Computed values

## CsCl-type RbBr [Pm-3m], uniaxially strained by +1.5% along [110]
GW (G0W0 from PBE) results
theoretical energy band gap: 6.45 eV
expt.: unstrained RbBr (rocksalt, Fm-3m): band gap 7.4 eV

## Li6MgCl8 [Fm-3m], (110) in-plane biaxial strain of -2.25%
HSEsol results
theoretical energy band gap: 7.62 eV